First-principles data

Compound, Symmetry, Method, Energy of formation [eV per atom], observed
SiC, P-3m1, HSE, -0.21, SiC (phase not stated): formation enthalpy = -67 kJ/mol (298 K)
Pb3CrO6, P21, HSE, -1.30, -
ZrTaNbON4, Cmc21, SCAN, -1.71, -
Mg31CoO32, R-3m, r2SCAN+U, -2.99, -